Calculated properties

Sr2ScBiO6 in P21/c, Ba substituting for Sr, 1 in 8 | PBEsol | energy of substitution: 0.22 eV
CdSnZn2Te4 in I-4, (100) surface, 13.0 Å film | LDA (remark: doubtful: the cells may differ in a second way, such as a distortion that only some of them made, so their differences needn't come from the stated change) | conduction band minimum below the vacuum level: 4.32 eV
Ca₂Cu₂Sn in C2/c, no. 15 | r2SCAN | atomic volume: 21.9 Å³/atom
IrLaO₄ in P2₁/c, no. 14, Ru(Ir) center, 1 in 4 | HSE06 (remark: doubtful: the cells may be in different spin or electronic states, so their differences needn't come from the stated change) | density of states within about 0.4 eV of the Fermi energy: 0.036 states/eV per atom
(101)-oriented PdS surface in P4₂/mmc, no. 131, 9.1 Å film | LDA (remark: doubtful: it includes the strain energy of another functional's geometry) | surface energy γ: 0.86 J/m2
Ir₂Ru₃ in P6̄m2, no. 187 | HSE06 | density of states within about 0.4 eV of the Fermi energy: 0.676 states/eV per atom
Zr3AlN2 in P63/mmc, O substituting for N, 1 in 12 | PBEsol | density of states within about 0.4 eV of the Fermi energy: 0.415 states/eV per atom
AlC₂Zr₃ MAX phase | r2SCAN+rVV10 | density of states within about 0.4 eV of the Fermi energy: 0.270 states/eV per atom
Ba8RhPtAg2 in P2/m, neutral Ba vacancy (next to 2 Ag and 1 Rh), 24-atom cell | r2SCAN+SOC | density of states within about 0.4 eV of the Fermi energy: 0.668 states/eV per atom
(101)-oriented Ruddlesden-Popper Fe₂O₆Sr₃ surface, 3.7 Å film | PBEsol+DMFT (remark: not the ground state) | highest long-lived on-site d-electron moment in the paramagnetic (PM) phase: 4.693 μB | largest instantaneous d-shell magnetic moment: 4.722 μB
SSeSn in P6₃mc, no. 186, neutral Va(Se) center, 24-atom cell, from the pure elements | r2SCAN+rVV10 (remark: doubtful: it includes the strain energy of another functional's geometry) | formation energy: 1.71 eV
Eu2CN2Cl2 in C2/m, (100) surface, 9.4 Å film | PBEsol+SOC | conduction band minimum below the vacuum level: 1.61 eV